formula; symmetry; case; functional; remark; isotropic ²⁹Si hyperfine coupling a [MHz]; axial ²⁹Si hyperfine coupling b (A∥ = a + 2b) [MHz]
diamond cubic Si; Fd-3m; cobalt interstitial adjacent to aluminum at a substitutional site, charge 0, spin 1, about C3v symmetry, nucleus: Si with 3 Si at 2.35 Å, 1 Al at 2.47 Å and 1 Co at 2.70 Å, 2.7 Å from the atom with the most spin, mean of 3 alike; PBEsol on HSE06 geometries; the isotropic part lacks core polarization; -19.5; -3.28
zircon-type HfSiO4; -; vacancy on the silicon sublattice adjacent to a vacancy on the oxygen sublattice, charge -1, spin 1/2, about C1 symmetry, nucleus: Si with 4 O at 1.62 to 1.63 Å, 3.74 Å from the atom with the most spin; r²SCAN on HSE06 geometries; "this charge is never the stable one; the isotropic part lacks core polarization"; -27.4; -2.96
4H-SiC; -; indium-for-silicon substitution, 4H polytype, charge 0, spin 1/2, on the hexagonal site of Si, about C1 symmetry, nucleus: Si with 4 C at 1.86 to 1.90 Å, 1.86 Å from the atom with the most spin; r²SCAN on HSE06 geometries; the isotropic part lacks core polarization; 20.9; -2.14
zinc-blende SiGe; -; vacancy on the silicon sublattice, an ordered alloy, charge +1, spin 1/2, about C3v symmetry, nucleus: Si with 4 Ge at 2.40 to 2.41 Å, 6.11 Å from the atom with the most spin, mean of 3 alike; HSE06; "sensitive to the k-mesh; the isotropic part lacks core polarization"; -10.5; -2.24
beta-Si3N4; -; chromium-for-silicon substitution, charge +1, spin 1/2, about Cs symmetry, nucleus: Si with 4 N at 1.72 to 1.76 Å, 2.96 Å from the atom with the most spin, mean of 2 alike; r²SCAN on HSE06 geometries; the isotropic part lacks core polarization; -23.0; -1.97
α-quartz SiO2; P3221; copper interstitial adjacent to a carbon-for-oxygen substitution, charge +1, spin 1, about C1 symmetry, nucleus: Si with 3 O at 1.60 to 1.68 Å and 1 C at 1.79 Å, 1.79 Å from the atom with the most spin; r²SCAN on HSE06 geometries; "the ground state is unsure; the isotropic part lacks core polarization"; 25.7; -1.07
Si2N2O; Cmc21; titanium-for-silicon substitution, charge -2, spin 1, about C1 symmetry, nucleus: Si with 1 O at 1.64 Å and 3 N at 1.64 to 1.75 Å, 3.01 Å from the atom with the most spin; PBEsol on HSE06 geometries; "this charge is never the stable one; the ground state is unsure; the isotropic part lacks core polarization"; -17.1; -0.45